Within PBEsol, a hafnium-for-scandium substitution (Hf$_\text{Sc}$) (site 2 of 3) in Sc$_{5}$Si$_{6}$ (P2/m) (substituted fraction x = 1/20) is found to have an energy of substitution of 0.1 eV. A silicon-for-aluminum substitution (Si$_\text{Al}$) in MgLa$_{2}$Al (P4/mmm) (substituted fraction x = 1/8) was studied in rev-vdW-DF2 (remark: doubtful: it includes the strain energy of another functional's geometry), where its energy of substitution equals -0.4 eV. A tin-for-antimony substitution (Sn$_\text{Sb}$) in ordered ZnSiAs$_{1.5}$Sb$_{0.5}$ (C2) (substituted fraction x = 1/4) was studied in LDA (remark: doubtful: it includes the strain energy of another functional's geometry), where its energy of substitution equals 0.8 eV. Within r2SCAN, a titanium-for-tin substitution (Ti$_\text{Sn}$) in MgTl$_{2}$SnS$_{4}$ (I-42m) (substituted fraction x = 1/4) is found to have an energy of substitution of -2.7 eV. A bismuth-for-zinc substitution (Bi$_\text{Zn}$) in ZnBF$_{5}$ (C2/c) (substituted fraction x = 1/4) was studied in PET-OMat-S+D3(BJ) (machine-learned potential), where its energy of substitution equals 1.6 eV. Within PBEsol, an iron-for-niobium substitution (Fe$_\text{Nb}$) in diniobium carbide (P-3m1) (substituted fraction x = 1/18) is found to have an energy of substitution of 1.6 eV. Within MACE-MPA-0 (machine-learned potential), a bismuth-for-germanium substitution (Bi$_\text{Ge}$) in GeCr$_{2}$VSe$_{6}$ (R3) (substituted fraction x = 1/4) is found to have an energy of substitution of 0.1 eV. A gallium-for-cadmium substitution (Ga$_\text{Cd}$) (site 1 of 4) in Mg$_{3}$Cd$_{4}$Se$_{2}$Te$_{5}$ (P1) (substituted fraction x = 1/8) was studied in rSCAN (remark: doubtful: it includes the strain energy of another functional's geometry), where its energy of substitution equals 1.2 eV. Within HSE06+D3(BJ), Te substituting for Se (site 1 of 7) in ZrSn3SSe7 (P1) (1 in 14) is found to have an energy of substitution of 0.8 eV. An iron-for-nickel substitution (Fe$_\text{Ni}$) in MnNiN$_{2}$ (I-42d) (substituted fraction x = 1/8) was studied in optB88-vdW (remark: doubtful: it includes the strain energy of another functional's geometry), where its energy of substitution equals -0.8 eV. Within MACE-MPA-0 (machine-learned potential), an oxygen-for-nitrogen substitution (O$_\text{N}$) (site 2 of 2) in Hf$_{5}$N$_{4}$ (R-3m) (substituted fraction x = 1/16) is found to have an energy of substitution of -1.2 eV. Within PBEsol+D3(BJ), an arsenic-for-phosphorus substitution (As$_\text{P}$) in potassium difluorophosphate (Pnma) (substituted fraction x = 1/4) (remark: doubtful: it includes the strain energy of another functional's geometry) is found to have an energy of substitution of 4.2 eV.